Simulation summary

1. PbAlNb6 (space group P4/nmm, No. 129): r2SCAN volume 19.4 Å³ per atom
2. Ni2CuP2 (space group Cmcm): r2SCAN net magnetic moment 0.00 μB per atom
3. V9NbO10 (space group I41/a, No. 88): r²SCAN+U shear modulus 84 GPa, Young's modulus 219 GPa
4. TlAsO2 (space group Pbcm, No. 57): r²SCAN+rVV10 calculated band gap 2.10 eV